First-principles data

MnS2 (Pa-3) by PBE => volume 14.0 Å³ per atom